At the r²SCAN+rVV10 level, TlGeON (Pca21, orthorhombic) shows a shortest Ge–O distance of 1.73 Å, a shortest Ge–N distance of 1.85 Å and a shortest Tl–O distance of 2.54 Å.
According to r2SCAN meta-GGA, La12Si6Bi (Im-3, cubic) has a smallest silicon–silicon separation d_min of 2.34 Å, a shortest La–Si distance of 2.99 Å and a shortest La–Bi distance of 3.72 Å.
According to r2SCAN meta-GGA, La2Zn2Sn (P4/mbm) has a smallest zinc–zinc separation d_min of 2.51 Å, a shortest Zn–Sn distance of 2.92 Å and a shortest La–Zn distance of 3.19 Å.
According to r2SCAN meta-GGA, BaPd2InGa (P4/nmm, tetragonal) has a shortest Pd–Ga distance of 2.59 Å, a shortest Pd–In distance of 2.72 Å and a shortest Ba–Pd distance of 3.46 Å.
According to r²SCAN+rVV10, Ba2MnInTe5 (Cmc21, orthorhombic) has a shortest Mn–Te distance of 2.72 Å, a shortest In–Te distance of 2.74 Å and a shortest Ba–Te distance of 3.41 Å.
At the r2SCAN meta-GGA level, ScZrNiCu (F-43m, cubic) shows a shortest Sc–Ni distance of 2.78 Å, a shortest Zr–Cu distance of 2.78 Å and a shortest Zr–Ni distance of 2.78 Å.
According to r2SCAN meta-GGA, Sr2Tc2Si2C (C2/m, monoclinic) has a shortest Tc–C distance of 1.91 Å, a shortest Tc–Si distance of 2.40 Å and a shortest Sr–C distance of 2.88 Å.
According to r2SCAN meta-GGA, K2MgNpO6 (Fm-3m, cubic) has a shortest Np–O distance of 1.99 Å, a shortest Mg–O distance of 2.10 Å and a shortest K–O distance of 2.89 Å.
According to r²SCAN+rVV10, Bi2Se3 (C2/m, monoclinic) has a shortest Bi–Se distance of 2.73 Å.
According to r2SCAN meta-GGA, HfMn2Pd9 (P4/mmm, tetragonal) has a shortest Mn–Pd distance of 2.74 Å, a smallest palladium–palladium separation d_min of 2.76 Å and a shortest Hf–Pd distance of 2.79 Å.
At the r2SCAN meta-GGA level, K2ZnSiO4 (Pca21) shows a shortest Si–O distance of 1.63 Å, a shortest Zn–O distance of 1.94 Å and a shortest K–O distance of 2.61 Å.
According to r2SCAN meta-GGA, Li3NpSn2Se6 (C2/m, monoclinic) has a shortest Li–Se distance of 2.81 Å, a shortest Np–Se distance of 2.82 Å and a shortest Sn–Se distance of 2.90 Å.
At the r²SCAN+U level, TlFe3F9 (Amm2, orthorhombic) shows a shortest Fe–F distance of 1.88 Å and a shortest Tl–F distance of 2.79 Å.
At the r2SCAN meta-GGA level, Sc2Pt2Ga3Ge (Cm, monoclinic) shows a shortest Ga–Ge distance of 2.54 Å, a shortest Pt–Ge distance of 2.54 Å, a shortest Pt–Ga distance of 2.55 Å and a shortest Sc–Pt distance of 2.79 Å.
According to r2SCAN meta-GGA, Ca3Pd2Au7 (R-3m, rhombohedral) has a smallest gold–gold separation d_min of 2.74 Å, a shortest Pd–Au distance of 2.77 Å, a shortest Ca–Au distance of 3.17 Å and a shortest Ca–Pd distance of 3.20 Å.
According to r²SCAN+rVV10, GdPuH2I4 (P-6m2, hexagonal) has a shortest Gd–H distance of 2.34 Å, a shortest Pu–H distance of 2.34 Å, a shortest Gd–I distance of 3.15 Å and a shortest Pu–I distance of 3.18 Å.
According to r2SCAN meta-GGA, LaCuSn3 (Cmmm) has a shortest Cu–Sn distance of 2.50 Å and a shortest La–Sn distance of 3.45 Å.
According to r2SCAN meta-GGA, Mg3Zn5Ga2 (C2/c, monoclinic) has a shortest Zn–Ga distance of 2.54 Å, a smallest zinc–zinc separation d_min of 2.60 Å and a shortest Mg–Zn distance of 2.79 Å.
According to r2SCAN meta-GGA, Sr3PdZn (P21/m, monoclinic) has a shortest Pd–Zn distance of 2.56 Å and a shortest Sr–Pd distance of 3.10 Å.
At the r²SCAN+rVV10 level, CsCuPuSe3 (Cmcm, orthorhombic) shows a shortest Cu–Se distance of 2.41 Å, a shortest Pu–Se distance of 2.81 Å and a shortest Cs–Se distance of 3.58 Å.
At the r2SCAN meta-GGA level, Nb2Fe5GaB2 (P4/mbm, tetragonal) shows a shortest Fe–B distance of 2.10 Å, a shortest Nb–B distance of 2.46 Å and a shortest Fe–Ga distance of 2.49 Å.
According to r2SCAN meta-GGA, La2ZnSi3 (Fmmm, orthorhombic) has a smallest silicon–silicon separation d_min of 2.37 Å, a shortest Zn–Si distance of 2.37 Å and a shortest La–Si distance of 3.23 Å.
At the r2SCAN meta-GGA level, Yb5Ru19P12 (P-62m, hexagonal) shows a shortest Ru–P distance of 2.25 Å, a shortest Yb–P distance of 2.96 Å and a shortest Yb–Ru distance of 3.01 Å.
According to r²SCAN+rVV10, K4HCl3 (Cmmm) has a shortest K–H distance of 2.98 Å and a shortest K–Cl distance of 3.07 Å.
At the r²SCAN+rVV10 level, Ba4PbCl10 (R-3m, rhombohedral) shows a shortest Pb–Cl distance of 2.96 Å and a shortest Ba–Cl distance of 3.14 Å.
At the r2SCAN meta-GGA level, Ca2MgZn (P4/mmm, tetragonal) shows a shortest Ca–Zn distance of 3.16 Å and a shortest Ca–Mg distance of 3.46 Å.
According to r²SCAN+rVV10, Cs2LiLaAt6 (Fm-3m) has a shortest Li–At distance of 3.00 Å, a shortest La–At distance of 3.21 Å and a shortest Cs–At distance of 4.39 Å.
According to r2SCAN meta-GGA, Ba2Rh3Sn (R-3m, rhombohedral) has a shortest Rh–Sn distance of 2.74 Å and a shortest Ba–Rh distance of 3.10 Å.
At the r2SCAN meta-GGA level, RhPt (R-3m, rhombohedral) shows a smallest rhodium–rhodium separation d_min of 2.63 Å and a smallest platinum–platinum separation d_min of 2.74 Å.
According to r2SCAN meta-GGA, Li5RhO5 (C2/m, monoclinic) has a shortest Li–O distance of 1.93 Å and a shortest Rh–O distance of 1.94 Å.
At the r2SCAN meta-GGA level, Sc8RhSn2 (Immm, orthorhombic) shows a shortest Sc–Rh distance of 2.57 Å, a shortest Sc–Sn distance of 3.10 Å and a smallest scandium–scandium separation d_min of 3.14 Å.
At the r²SCAN+rVV10 level, C4H7NO4 (P21) shows a shortest H–N distance of 1.04 Å, a shortest H–O distance of 1.04 Å, a shortest C–H distance of 1.09 Å and a shortest C–O distance of 1.23 Å.